First-principles data

Crystal	Space group	Method	Result	measured
calcium scandium germanate garnet	-	r²SCAN	crystal density 4.21 g/cm³; energy relative to competing phases -67 meV/atom; E_coh per atom 5.94 eV per atom	-
Ta₄Zr₃Sc₂Y₂C₈	No. 12	r²SCAN	crystal density 7.71 g/cm³; energy relative to competing phases 83 meV/atom; E_coh per atom 7.34 eV per atom; DOS at the Fermi level 0.49 per eV per atom	-
Al₁₂Zr₂HfC₁₂	No. 162	r²SCAN	crystal density 4.33 g/cm³; energy relative to competing phases 18 meV/atom; E_coh per atom 6.03 eV per atom	-
Hf₉Be₈Te₈	No. 164	r²SCAN+rVV10	crystal density 8.67 g/cm³; energy relative to competing phases 110 meV/atom; E_coh per atom 4.99 eV per atom; DOS at the Fermi level 0.53 per eV per atom	-
4H-silicon carbide	-	r²SCAN	crystal density 3.23 g/cm³; energy relative to competing phases -294 meV/atom; E_coh per atom 6.44 eV per atom	density 3.18 g/cm³ (4-layer polytype, ceramic, sintered, mixed 4H/6H, powder with 0.38 wt% O); SiC (phase not stated): cohesive energy 6.374 eV per atom (298 K, enthalpy of atomization at 25 C)
Rh₅Y	No. 191	r²SCAN	crystal density 10.04 g/cm³; energy relative to competing phases 79 meV/atom; E_coh per atom 5.52 eV per atom; DOS at the Fermi level 1.17 per eV per atom	-
LaThSiO4N	P21/c	r²SCAN	crystal density 6.83 g/cm³; energy relative to competing phases 199 meV/atom; E_coh per atom 6.98 eV per atom	-
Li₃B₈N₈	No. 12	r²SCAN+rVV10	crystal density 2.11 g/cm³; E_coh per atom 6.11 eV per atom; DOS at the Fermi level 0.058 per eV per atom	-
ordered LiGa₀.₂₅Al₀.₇₅O₂	No. 5	r²SCAN	crystal density 3.01 g/cm³; energy relative to competing phases 15 meV/atom; E_coh per atom 5.43 eV per atom	-
RhSeCl	No. 160	r²SCAN+rVV10	crystal density 5.78 g/cm³; energy relative to competing phases -52 meV/atom; E_coh per atom 4.04 eV per atom	-
Ba5Sn2O9	C2/m	r²SCAN	crystal density 6.48 g/cm³; energy relative to competing phases 27 meV/atom; E_coh per atom 5.25 eV per atom	-
Ir₄MnRe₃	No. 51	r²SCAN	crystal density 20.26 g/cm³; energy relative to competing phases 16 meV/atom; E_coh per atom 7.13 eV per atom; DOS at the Fermi level 0.47 per eV per atom	-
CuPt₂Mn	No. 123	r²SCAN	crystal density 14.98 g/cm³; energy relative to competing phases -10 meV/atom; E_coh per atom 5.11 eV per atom; DOS at the Fermi level 0.36 per eV per atom	-
ordered ZnIn₂Se₃.₇₅S₀.₂₅	No. 156	r²SCAN	crystal density 5.37 g/cm³; energy relative to competing phases 70 meV/atom; E_coh per atom 3.05 eV per atom	-
La₅LiSi₄ON₁₀	No. 1	r²SCAN	crystal density 5.60 g/cm³; energy relative to competing phases -18 meV/atom; E_coh per atom 6.02 eV per atom	-
corundum-type Nb₂Mg₄O₉	-	r²SCAN+rVV10	crystal density 4.43 g/cm³; energy relative to competing phases -14 meV/atom; E_coh per atom 6.14 eV per atom	-